[optPBE-vdW] SiSb₂Te₄ (R3̄m, no. 166): elastic tensor component C13 = 15.56 GPa, elastic tensor component C33 = 30.21 GPa, elastic tensor component C44 = 17.45 GPa, Poisson's ratio (Voigt–Reuss–Hill average) = 0.219
[DFT-PBEsol] In₂Ga₂As₃Sb (Cm, no. 8): E_f = -0.2 eV atom⁻¹
[MS2] K₂FeRuS₆ (R3m, no. 160) (remark: doubtful: it includes the strain energy of another functional's geometry): E_f = -0.6 eV atom⁻¹
[PET-MAD-S 1.6 (machine-learned potential)] Sr₂CaCu₂ (P4/mbm, no. 127), La-on-Ca substitution, 1 in 6: substitutional energy = 0.2 eV